PbMn4Sc4Si3 [I4mm, tetragonal] was studied in DFT (PBEsol), where its ΔH_mix relative to ScMnPb (P4/nmm) and ScMnSi (P4/nmm) equals 47.83 meV per atom, its ν_VRH equals 0.285, its longitudinal sound velocity v_l (polycrystalline) equals 5.751 km/s, its transverse wave speed c_T in a polycrystalline solid equals 3.154 km/s and its elastic Debye temperature θ_D equals 410.8 K.